Computed values

a-In–Ga–Zn–O with cation ratio In:Ga:Zn = 4:1:1, O atom (bonded to 2 In and 1 Zn; 3.68 Å from the defect) at interstitial H (charge +1; as a hydroxyl; nearest metals In at 2.6 Å, In at 2.7 Å, In at 2.7 Å, In at 3.0 Å and In at 3.1 Å) by LAK on r²SCAN geometries (remark: such values missed their lab check; a learned potential made the glass; the sign means little, as η is near 1) => C_Q (e²qQ/h) of ¹⁷O 4.61 MHz
amorphous In-Ga-Zn oxide (In:Ga:Zn = 2:1:1), O atom (bonded to 2 In, 1 Ga and 1 Zn; 2.91 Å from the defect) at an O vacancy with one H 2.2 Å away (charge -1; as H on metal; the missing O was bonded to 1 In and 2 Ga; the metals nearest to the vacant site are Ga at 1.0 Å, Ga at 1.8 Å, In at 2.7 Å, In at 3.0 Å and Zn at 3.4 Å) by HSE06 on r²SCAN geometries (remark: such values missed their lab check; a learned potential made the glass; metals trap two of the electrons, and in HSE06 such forms are almost never as stable as charge +1; the sign means little, as η is near 1) => C_Q (e²qQ/h) of ¹⁷O -1.80 MHz
a-In-Ga-O (cation ratio In:Ga = 1:2), O atom (bonded to 1 In and 2 Ga; 3.31 Å from the defect) at an O vacancy (charge +2; the missing O was bonded to 1 In and 2 Ga; nearest metals In at 2.1 Å, Ga at 2.2 Å, Ga at 2.4 Å, Ga at 3.0 Å and Ga at 3.7 Å) by LAK on r²SCAN geometries (remark: such values missed their lab check; a learned potential made the glass; includes a lasting rearrangement of the glass) => C_Q (e²qQ/h) of ¹⁷O 4.31 MHz
a-In–Ga–Zn–O with cation ratio In:Ga:Zn = 2:3:1, O atom (bonded to 1 In, 1 Ga and 1 Zn; 3.64 Å from the defect) at interstitial H (charge -1; as a hydroxyl; nearest metals Ga at 2.4 Å, Ga at 2.5 Å, In at 2.6 Å, Ga at 2.8 Å and In at 3.2 Å) by r2SCAN (remark: such values missed their lab check; a learned potential made the glass; the structure isn't a minimum in HSE06; metals trap two of the electrons, and in HSE06 such forms are almost never as stable as charge +1) => C_Q (e²qQ/h) of ¹⁷O 5.45 MHz, ηQ 0.26
a-In–Ga–Zn–O with cation ratio In:Ga:Zn = 1:1:4, O atom (bonded to 1 In, 1 Ga and 1 Zn; 3.29 Å from the defect) at an O vacancy (charge +2; the missing O was bonded to 1 Ga and 3 Zn; nearest metals Ga at 1.8 Å, Zn at 2.0 Å, Zn at 2.3 Å, Zn at 2.5 Å and Ga at 2.9 Å) by HSE06 on r²SCAN geometries (remark: such values missed their lab check; a learned potential made the glass) => C_Q (e²qQ/h) of ¹⁷O 4.61 MHz
a-In–Ga–Zn–O with cation ratio In:Ga:Zn = 10:1:1, O atom (neighbours Zn at 1.96 Å (which has 4 O), In at 2.15 Å (5 O), In at 2.27 Å (6 O), In at 2.33 Å (6 O); 2.14 Å from the defect) at an O vacancy (charge +2; the missing O was bonded to 2 In and 2 Zn; nearest metals Zn at 2.2 Å, In at 2.3 Å, In at 2.5 Å, Zn at 2.5 Å and In at 3.4 Å) by HSE06 on r²SCAN geometries (remark: such values missed their lab check; a learned potential made the glass; the sign means little, as η is near 1) => C_Q (e²qQ/h) of ¹⁷O -2.50 MHz, ηQ 0.83
a-In-Ga-O (cation ratio In:Ga = 1:5), O atom (bonded to 3 Ga; 3.32 Å from the defect) at interstitial H (charge -1; as a hydroxyl; nearest metals Ga at 2.4 Å, Ga at 2.5 Å, Ga at 2.5 Å, Ga at 2.7 Å and Ga at 2.8 Å) by HSE06 on r²SCAN geometries (remark: such values missed their lab check; a learned potential made the glass; metals trap two of the electrons, and in HSE06 such forms are almost never as stable as charge +1) => C_Q (e²qQ/h) of ¹⁷O 5.02 MHz
a-In-Ga-O (cation ratio In:Ga = 2:1), O atom (bonded to 1 In and 2 Ga; 2.99 Å from the defect) at an O vacancy (charge +2; the missing O was bonded to 2 In and 2 Ga; nearest metals In at 2.1 Å, Ga at 2.2 Å, In at 2.2 Å, Ga at 2.5 Å and Ga at 3.7 Å) by r2SCAN (remark: such values missed their lab check; a learned potential made the glass) => C_Q (e²qQ/h) of ¹⁷O 3.99 MHz, ηQ 0.88
amorphous In-Ga oxide (In:Ga = 1:1), O atom (bonded to 1 In and 2 Ga at 1.82 to 2.07 Å), defect-free, quenched sample 5 by r2SCAN (remark: such values missed their lab check; a learned potential made the glass) => C_Q (e²qQ/h) of ¹⁷O 4.81 MHz, ηQ 0.23
a-Ga-Zn-O (cation ratio Ga:Zn = 2:1), O atom (bonded to 2 Ga and 1 Zn; 3.90 Å from the defect) at an O vacancy (charge +2; the missing O was bonded to 3 Ga; nearest metals Ga at 2.0 Å, Ga at 2.5 Å, Ga at 3.1 Å, Ga at 3.5 Å and Ga at 3.5 Å) by HSE06 on r²SCAN geometries (remark: such values missed their lab check; a learned potential made the glass) => C_Q (e²qQ/h) of ¹⁷O 5.47 MHz
a-In–Ga–Zn–O with cation ratio In:Ga:Zn = 3:1:1, O atom (bonded to 1 In and 2 Ga; 2.60 Å from the defect) at interstitial H (charge -1; as a hydroxyl; nearest metals Ga at 2.6 Å, Ga at 2.7 Å, In at 2.7 Å, In at 2.8 Å and In at 3.2 Å) by LAK on r²SCAN geometries (remark: such values missed their lab check; a learned potential made the glass; metals trap two of the electrons, and in HSE06 such forms are almost never as stable as charge +1) => C_Q (e²qQ/h) of ¹⁷O 3.45 MHz
a-In–Ga–Zn–O with cation ratio In:Ga:Zn = 1:2:1, O atom (bonded to 1 Ga and 2 Zn; to 1 In, 1 Ga and 2 Zn without the defect; 3.08 Å from the defect) at an O vacancy (charge 0; the missing O was bonded to 1 In, 1 Ga and 1 Zn; nearest metals Ga at 1.7 Å, In at 1.8 Å, Zn at 1.9 Å, Ga at 3.7 Å and In at 4.0 Å) by r2SCAN (remark: such values missed their lab check; a learned potential made the glass) => C_Q (e²qQ/h) of ¹⁷O 4.99 MHz, ηQ 0.29
a-In-Zn-O (cation ratio In:Zn = 1:5), O atom (bonded to 3 Zn; 3.44 Å from the defect) at interstitial H (charge +1; as a hydroxyl; nearest metals Zn at 2.4 Å, Zn at 2.5 Å, Zn at 2.5 Å, Zn at 2.6 Å and In at 2.7 Å) by LAK on r²SCAN geometries (remark: such values missed their lab check; a learned potential made the glass) => C_Q (e²qQ/h) of ¹⁷O 4.14 MHz
a-In–Ga–Zn–O with cation ratio In:Ga:Zn = 1:1:2, O atom (bonded to 1 In, 1 Ga and 2 Zn at 1.87 to 2.16 Å), undefected host, quenched structure no. 8 by HSE06 on r²SCAN geometries (remark: such values missed their lab check; a learned potential made the glass; the sign means little, as η is near 1) => C_Q (e²qQ/h) of ¹⁷O 3.22 MHz
a-Ga-Zn-O (cation ratio Ga:Zn = 5:1), O atom (bonded to 2 Ga and 1 Zn at 1.85 to 2.06 Å), undefected host, quenched structure no. 5 by r2SCAN (remark: such values missed their lab check; a learned potential made the glass) => C_Q (e²qQ/h) of ¹⁷O 5.97 MHz, ηQ 0.48
a-Ga-Zn-O (cation ratio Ga:Zn = 1:1), O atom (bonded to 2 Ga and 1 Zn at 1.80 to 2.02 Å), undefected host, quenched structure no. 6 by r2SCAN (remark: such values missed their lab check; a learned potential made the glass; the sign means little, as η is near 1) => C_Q (e²qQ/h) of ¹⁷O 4.38 MHz, ηQ 0.93
amorphous Ga-Zn oxide (Ga:Zn = 1:5), O atom (bonded to 1 Ga and 3 Zn; to 1 Ga and 2 Zn without the defect; 2.70 Å from the defect) at interstitial H (charge -1; as H on metal; nearest metals Zn at 1.7 Å, Zn at 2.0 Å, Zn at 2.4 Å, Zn at 2.5 Å and Zn at 2.9 Å) by LAK on r²SCAN geometries (remark: such values missed their lab check; a learned potential made the glass; usually not the lowest form at this charge) => C_Q (e²qQ/h) of ¹⁷O 3.06 MHz
a-In-Zn-O (cation ratio In:Zn = 5:1), O atom (bonded to 4 In; to 3 In without the defect; 3.19 Å from the defect) at interstitial H (charge -1; as a hydroxyl; nearest metals In at 2.6 Å, In at 2.7 Å, In at 2.7 Å, In at 3.0 Å and In at 3.1 Å) by LAK on r²SCAN geometries (remark: such values missed their lab check; a learned potential made the glass; it may ionize in a larger cell; metals trap two of the electrons, and in HSE06 such forms are almost never as stable as charge +1; includes a lasting rearrangement of the glass) => C_Q (e²qQ/h) of ¹⁷O -1.50 MHz
a-Ga-Zn-O (cation ratio Ga:Zn = 1:2), O atom (bonded to 1 Ga and 2 Zn; 3.54 Å from the defect) at interstitial H (charge +1; as a hydroxyl; nearest metals Zn at 2.4 Å, Ga at 2.4 Å, Zn at 2.5 Å, Zn at 2.7 Å and Ga at 2.9 Å) by HSE06 on r²SCAN geometries (remark: such values missed their lab check; a learned potential made the glass) => C_Q (e²qQ/h) of ¹⁷O 4.78 MHz
a-In-Zn-O (cation ratio In:Zn = 2:1), O atom (bonded to 3 In and 1 Zn at 1.90 to 2.40 Å), undefected host, quenched structure no. 7 by HSE06 on r²SCAN geometries (remark: such values missed their lab check; a learned potential made the glass) => C_Q (e²qQ/h) of ¹⁷O 0.88 MHz
a-In–Ga–Zn–O with cation ratio In:Ga:Zn = 1:3:6, O atom (bonded to 1 Ga and 3 Zn; 3.39 Å from the defect) at an O vacancy holding one H (charge -1; as H on metal; the missing O was bonded to 4 Zn; nearest metals Zn at 1.6 Å, Zn at 1.8 Å, Zn at 1.8 Å, Zn at 2.3 Å and Zn at 3.1 Å) by HSE06 on r²SCAN geometries (remark: such values missed their lab check; a learned potential made the glass; metals trap two of the electrons, and in HSE06 such forms are almost never as stable as charge +1) => C_Q (e²qQ/h) of ¹⁷O 2.69 MHz
amorphous In-Ga-Zn oxide (In:Ga:Zn = 4:2:3), O atom (bonded to 1 In, 1 Ga and 2 Zn; 3.23 Å from the defect) at an O vacancy (charge 0; the missing O was bonded to 2 In and 2 Zn; nearest metals Zn at 1.8 Å, In at 1.9 Å, Zn at 2.1 Å, In at 2.4 Å and Ga at 3.4 Å) by LAK on r²SCAN geometries (remark: such values missed their lab check; a learned potential made the glass) => C_Q (e²qQ/h) of ¹⁷O -1.98 MHz
a-In–Ga–Zn–O with cation ratio In:Ga:Zn = 3:2:1, O atom (bonded to 2 In and 1 Ga; 2.75 Å from the defect) at an O vacancy with one H 2.4 Å away (charge -1; as H on metal; the missing O was bonded to 1 In, 1 Ga and 2 Zn; the metals nearest to the vacant site are In at 1.7 Å, In at 1.9 Å, Ga at 2.5 Å, In at 2.5 Å and In at 3.4 Å) by r2SCAN (remark: such values missed their lab check; a learned potential made the glass; it may ionize in a larger cell; metals trap two of the electrons, and in HSE06 such forms are almost never as stable as charge +1) => C_Q (e²qQ/h) of ¹⁷O 3.87 MHz, ηQ 0.32
a-In–Ga–Zn–O with cation ratio In:Ga:Zn = 1:4:1, O atom (bonded to 1 In, 1 Ga and 1 Zn at 1.82 to 2.08 Å), undefected host, quenched structure no. 8 by HSE06 on r²SCAN geometries (remark: such values missed their lab check; a learned potential made the glass) => C_Q (e²qQ/h) of ¹⁷O 5.00 MHz